Within HSE06 hybrid DFT, SrScAgSe3 [Cmcm] is found to have a theoretical bandgap energy of 1.83 eV.